Cu3 Ge5 P6 (#217) by r²SCAN+rVV10 -> modulus of rigidity 51 GPa, elastic modulus (E) 127 GPa
SrMg3Cd2 (P6/mmm) by r2SCAN -> incompressibility 37 GPa
As1 In1 Pd5 (#123), (112) facet by r2SCAN -> work function Φ 4.73 eV
Be1 F4 Li1 Na1 (#82) by r2SCAN -> modulus of rigidity 19 GPa, elastic modulus (E) 47 GPa
Ga4 Ge1 O4 (#82) by r2SCAN -> incompressibility 85 GPa
Ba4 Bi3 O12 Sn1 (#148) by r2SCAN -> volumetric mass density 7.72 g/cm3, atomisation energy per atom 4.71 eV per atom, DOS at E_F 0.138 per eV per atom
lithium metatitanate (Li2TiO3) (#167) by HSE06 -> calculated E_g 3.95 eV
Cd3 Cu2 Y4 (#10) by r2SCAN -> calculated E_g 0.00 eV
F1 Mo3 O11 V1 (#7) by r2SCAN -> incompressibility 37 GPa
Ge5Si3Se8S8 (P222) by HSEsol, of the electrons alone, at long wavelengths -> RI 1.938, birefringence 0.273
LaSeS (P21/c) by TASK -> calculated TASK band gap indirectness (E_dir − E_g) 1.06 eV
Hf1 N1 Nb1 O3 (#4) by r2SCAN -> incompressibility 224 GPa